[DFT-HSE06] TaNbWC2 (P2/m): formation enthalpy = -0.50 eV atom⁻¹
[r2SCAN+D3(BJ)] orthorhombic CaO₄Br₂ (Ccce, no. 68): formation enthalpy = -0.94 eV atom⁻¹
[DFT (LDA)] tetragonal V₂ZrN (P4/nmm, no. 129) (remark: doubtful: it includes the strain energy of another functional's geometry): formation enthalpy = -1.05 eV atom⁻¹
[MS2] SrPtGa (P63/mmc): formation enthalpy = -0.74 eV atom⁻¹
[PET-OMAD-S (machine-learned potential)] cubic InHf₂Mg (Fm-3m, no. 225): formation enthalpy = 0.02 eV atom⁻¹
[SevenNet-0 (machine-learned potential)] LiLuC2O6 (R-3): formation enthalpy = -2.21 eV atom⁻¹
[r2SCAN-L] trigonal Pd₂AuSbSn (P3m1, no. 156): formation enthalpy = -0.25 eV atom⁻¹
[SCAN+rVV10] Ti2MoAl (P42/mmc) (remark: doubtful: it includes the strain energy of another functional's geometry): formation enthalpy = -0.22 eV atom⁻¹
[DFT-PBEsol] tetragonal IrV₈ (I4/mmm, no. 139): formation enthalpy = -0.23 eV atom⁻¹
[DFT (LDA)] cubic IrZrLiGe (F-43m, no. 216): formation enthalpy = -0.82 eV atom⁻¹
[PET-OMat-S (machine-learned potential)] tetragonal Hg₂CdBeTe₄ (I-4, no. 82): formation enthalpy = -0.27 eV atom⁻¹
[vdW-DF3-opt2] CsLi2RhCl6 (R-3): formation enthalpy = -1.59 eV atom⁻¹